Simulation summary

GGA-PBEsol gives the (110) surface of half-Heusler ZrPdGe (F-43m) (10.8 Å film) a workfunction of 4.0 eV. GGA-PBEsol gives RhPt4Al5 (101) (P4/m, No. 83) (8.5 Å film) a workfunction of 4.5 eV. HSE predicts that the (100) surface of V8N (P42/mnm) (4.3 Å film) has a workfunction of 4.6 eV. DFT-LDA predicts that a sheet of FeNiSe4 (C2/m, No. 12) (2 layers) has a workfunction of 5.4 eV. N12 gives a (110) film of Ag3Cu (about 8 Å thick ({100} on the underlying cubic axes), with Au for the outermost Ag) a workfunction of 4.4 eV. r²SCAN gives Y6PtZn5 (010) (Cmmm, No. 65) (7.4 Å film) a workfunction of 3.6 eV. r²SCAN predicts that CrRh (110) (P4/mmm, No. 123) (7.4 Å film) has a workfunction of 4.5 eV. MVS gives CoCuAl2 (110) (Fm-3m, No. 225) (10.2 Å film) a workfunction of 4.8 eV. HSE06+D3(BJ) predicts that a sheet of TaMo2S3Se3 (Cm, No. 8) (2 layers) (remark: doubtful) has a workfunction of 5.8 eV. DFT-LDA gives Zr2Ir (101) (I4/mcm, No. 140) (8.5 Å film) a workfunction of 4.0 eV. GGA-PBEsol predicts that the (010) surface of Ca4AuSnN2 (Amm2) (8.7 Å film) has a workfunction of 3.1 eV. HSE gives the (001) surface of Mg8PdAu2 (Immm) (18.7 Å film) a workfunction of 3.8 eV. r²SCAN gives EuHgPb (10-10) (P63mc, No. 186) (17.2 Å film) a workfunction of 4.2 eV. HISS predicts that a (100) film of Ta3Mo (about 9 Å thick ({110} on the underlying cubic axes)) has a workfunction of 5.0 eV. HSE12 gives TiTaAl (10-10) (P63/mmc, No. 194) (3.9 Å film) a workfunction of 3.9 eV. HSE predicts that a (010) film of CaMg5Sn6 (about 14 Å thick ({110} on the underlying tetragonal axes)) has a workfunction of 3.8 eV.